First-principles data

Pb2EuI6 (P-31m), temperature: 300 / Boltzmann equation in r2SCAN+rVV10 (remark: without scattering by spins) / average κ_lat (r2SCAN+vdW, 300 K): 0.681 W/m-K / lowest directional κ_L at 300 K (r2SCAN, phonon BTE): 0.36 W/m-K / ratio of κ_L in the most conductive direction to that in the least conductive at 300 K (Boltzmann transport, r²SCAN): 2.33
Ag2InAlO4 (P-3m1) / PBEsol, with HSE06's band energies / percentage of hole resistivity due to acoustic phonon scattering (rounded to the nearest 5%): 20 % / momentum relaxation time τ_m for holes: 12 fs / c-axis hole mobility (tetragonal, trigonal or hexagonal crystal): 7 cm²/Vs / full-matrix-element hole mobility along the axis where it is largest: 14 cm²/Vs / absolute value of the Seebeck coefficient S at p = 10¹⁸ cm⁻³ (p-type, same model): 730 uV/K / hole density-of-states effective mass (HSE06 bands): 12.55 m_0
BiCuTe₂ (Pnma, No. 62) / Boltzmann equation in r2SCAN+rVV10 / relative coherence contribution to the lattice thermal conductivity at 300 K (BTE, r2SCAN): 6.08 % / ratio of κ_L in the most conductive direction to that in the least conductive at 300 K (Boltzmann transport, r²SCAN): 2.72 / lowest directional κ_L at 300 K (r2SCAN, phonon BTE): 0.66 W/m-K / average relative linewidth ⟨Γ/ω⟩ at 300 K from the r2SCAN phonon Boltzmann equation: 3.13 % / directionally averaged lattice thermal conductivity κ_L at 300 K from the r2SCAN phonon BTE: 1.20 W/m-K
CoMn2O4 (I41/amd) / HSE06 with independent particles, at long wavelengths / Δn(ω→0) (IPA on HSE06 bands): 0.274 / HSE06 independent-particle refractive index in the long-wavelength limit: 2.09